Computed values

Q: What does optB88-vdW give for orthorhombic CuPtSn8 (C222) (remark: doubtful: it includes the strain energy of another functional's geometry)?
A: The energy of mixing ΔE_mix (reference states: PtSn4 and CuSn4, both in space group Ccce) is 3.883 meV atom⁻¹.